First-principles data

[DD-PBE0 on HSE06 geometries] zinc monoxide, vacancy–Cu defect pair (V_{Zn}–Cu_{Zn}), charge -1, spin 1, about Cs symmetry, nucleus: Zn with 4 O at 1.95 to 2.02 Å, 3.26 Å from the atom with the most spin, mean of 2 alike: ⁶⁷Zn electric quadrupole coupling e²qQ/h = 10.0 MHz, net spin within the atom's Voronoi cell = 0.003 electrons